Q: What does HSE12s give for Mg₂Y₂HgAu₃ (I4mm, #107)?
A: The volume is 21 Å³/atom.

Task: estimate the r²SCAN result for Mg₇Zn (P-6m2, #187).
Answer: phonon-limited resistivity at 300 K 8 μΩ cm